Crystal, Space group, Case, Method, Remark, Result
tantalum nitride (TaN), P-6m2, "cleavage fracture on a (10-10) plane decorated with Pd_Ta substitutional defects, WC-type structure, 2.95 Pd per nm² or 1 per 4 primitive cells of the plane, neutral cell, cut between atomic planes 1.70 Å apart, with N outermost on one side and Ta on the other, with Pd in the crystal before cleaving", r²SCAN, r2SCAN probably overstates the clean faces' magnetism, Bader charge of Pd -0.01 e; shortest Pd-N distance 2.379 Å; expansion normal to the sheet 0.04 Å
amorphous indium gallium zinc oxide with an atomic ratio of In:Ga:Zn = 2:1:3, -, "O atom (bonded to 4 Zn; 2.96 Å from the defect) at interstitial H (charge -1; as H on metal; nearest metals Zn at 1.7 Å, Zn at 1.8 Å, Zn at 1.9 Å, Ga at 3.5 Å and In at 3.5 Å)", r²SCAN, "not checked against measurements; a learned potential made the glass; usually not the lowest form at this charge; includes a lasting rearrangement of the glass; without the cell's charged background, about 0.2 eV higher per unit of positive charge; with the core hole its sign may differ", initial-state O 1s binding-energy shift (relative to its element's mean in the defect-free film) 0.15 eV; initial-state O 1s binding-energy shift (relative to the same atom without the defect) 0.21 eV
OH(ads) on clean Re(0001), -, "coverage 0.95 per nm², intact", r2SCAN+rVV10, this method missed its lab check, adsorption energy (negative if bound) -3.92 eV
Rh(acac)3 adsorbed on Rh(211) precovered with 10.1 H per nm², -, "1.78 nm² cell, acac: acetylacetonate", r2SCAN+rVV10//rev-vdW-DF2, the same calculation in rev-vdW-DF2 missed its lab check on clean surfaces; the slab's lower magnetic state isn't used, adsorption energy (negative if bound) -2.85 eV; change in adsorption energy from the clean surface (positive if weaker) 0.63 eV
amorphous indium gallium zinc oxide with an atomic ratio of In:Ga:Zn = 1:4:1, -, "H atom (neighbours Ga at 1.59 Å (which has 4 O); nearest O at 2.52 and 2.62 Å) at an O vacancy holding one H (charge +1; as H on metal; the missing O was bonded to 1 In and 2 Ga; nearest metals Ga at 2.0 Å, In at 2.1 Å, Ga at 2.2 Å, Ga at 3.1 Å and In at 3.6 Å)", LAK on r2SCAN geometries, "such values missed their lab check, which had only other elements; a learned potential made the glass", quadrupole coupling C_Q of ²H 0.074 MHz; field-gradient asymmetry η 0.09
SiHOCH(CH3)2 adsorbed on Si/Ti-terminated Ti5Si3(0001), -, -, r2SCAN+rVV10//rev-vdW-DF2, "the same calculation in rev-vdW-DF2 missed its lab check; run without spin, with rev-vdW-DF2's change with spin added; the program warned about an electronic state", "formation energy (against CH4(g), H2O(g), SiH4(g) and H2(g)) -0.41 eV"
HfZrO4, Pc, "La on Hf's site next to a vacancy of O, polar orthorhombic phase, Hf and Zr in alternate (001) planes, charge +1, on the O site with 2 Hf at 2.04 to 2.13 Å and 1 Zr at 2.17 Å", r²SCAN, "such values missed their lab check, which had only other elements; the frozen core may make Hf's shifts 10 to 20% too large", initial-state Hf 4f binding-energy shift from the perfect crystal (one atom 3.0 Å from the defect's centre) 0.13 eV
O vacancy plus N close to the interface between orthorhombic-phase Hf0.5Zr0.5O2(100) and amorphous Al2O3, -, 0.0 Å into the amorphous Al2O3 from interface 1, HSE, one site in one model; not checked against measurements, binding energy (positive if bound) relative to a free N atom (charge +1 before and after) 4.08 eV; binding energy (positive if bound) relative to a free N atom (charge 0 before and after) 6.18 eV; binding energy (positive if bound) relative to a free N atom (charge -1 before and after) 9.02 eV; binding energy (positive if bound) relative to a free N atom (Fermi level at the CBM of orthorhombic Hf0.5Zr0.5O2) 9.02 eV
Ga vacancy-H complex in the near-interface region of Al2O3 on As-terminated (001) In0.5Ga0.5As, -, "5.4 Å into the In0.5Ga0.5As from interface 1, the upper As-terminated (001) face of In0.5Ga0.5As against Al2O3", HISS, one site in one model; shallow levels aren't counted; includes a wider rearrangement of the stack, stable charge with the Fermi level at the VBM of In0.5Ga0.5As 2 e; stable charge with the Fermi level at the CBM of In0.5Ga0.5As -2 e
the gas-phase abstraction Rh(MeCp)(chd) + CH3 → Rh(cyclo[C(CH2)CHCHCHCH])(chd) + CH4, -, "chd: 1,3-cyclohexadiene", r2SCAN-D4//ωB97X-D3(BJ), the same calculation in ωB97M-V missed its lab check on transition metals' reaction enthalpies, reaction enthalpy at 298 K -60.1 kJ/mol
O/Cu(111) at a coverage of 1.5 atoms/nm², -, "recoil ejection of O from the surface, kick along the outward normal to the O atom, which has 3 O-Cu bonds to the surface and is outermost, 0.66 nm² cell at 0 K", r2SCAN+rVV10 on r2SCAN geometries, the same calculation in r2SCAN missed its lab check on differences between elements' cohesive energies, frozen-atom removal energy (to take neutral O far away with every atom frozen) 4.82 eV
amorphous indium gallium oxide with an atomic In:Ga ratio of 2:1, -, "O atom (neighbours Ga at 1.84 Å (which has 4 O), Ga at 1.86 Å (5 O), In at 2.05 Å (6 O); 3.53 Å from the defect) at an O vacancy with one H 4.3 Å away (charge -1; as H on metal; the missing O was bonded to 2 In and 1 Ga; the metals nearest to the vacant site are In at 1.8 Å, In at 2.0 Å, In at 2.2 Å, In at 2.3 Å and In at 3.8 Å)", r2SCAN ΔSCF, "not checked against measurements; a learned potential made the glass; it may ionize in a larger cell; metals trap two of the electrons, and in HSE06 such forms are almost never as stable as charge +1; without the cell's charged background, about 0.2 eV higher per unit of positive charge", core-level O 1s binding-energy shift (relative to its element's mean in the defect-free film) -0.48 eV